Computed values

- SiO2(101) (α-cristobalite, 4.9 single silanols/nm²), reaction In-O-H* + SiH3(NiPr2) → In-O-SiH3* + HNiPr2 (next cycle's ligand exchange; following O-H* + InMe3 → O-InMe2* + CH4 and then O-InMe2* + H2O → O-InMe(OH)* + CH4 and then O-InMe(OH)* + H2O → O-In(OH)2* + CH4; the grafted In is bonded to one O and one OH of the surface), 1.63 nm² cell: HSE06-D3(BJ)//r2SCAN+rVV10 (remark: not checked against measurements; the starting surface has a lower form) reactant adsorption energy (negative if bound) -0.58 eV
- Cl-passivated Ge(001)-(2×1), reaction Si2H6(g) + Cl* → SiH3* + SiH3Cl(g) (exchange with a surface group; the two bonds swap partners) at a surface Ge atom, 2.56 nm² cell: HSE06-D3(BJ)//r2SCAN+rVV10 (remark: not checked against measurements) adsorption energy before reaction (negative if bound) -0.30 eV, energy change on going from the separated reactants to the separated products -0.80 eV, E_rxn with the gaseous product still adsorbed, relative to the separated reactants -0.98 eV, E_des of the gaseous product 0.18 eV
- slab of Si(110) whose top-layer atoms are each capped with one H, etch step (*Si)(*SiH)2Si(OH) + HF(g) → (*SiH)2SiF(OH) + *SiH (HF breaking the Si-Si back bond), 1.25 nm² cell: HSE06-D3(BJ)//r2SCAN+rVV10 with a ωB97M-V cluster correction (remark: not checked against measurements) reactant adsorption energy (negative if bound) -0.41 eV, relative energy of the product (separated reactants = 0) -0.97 eV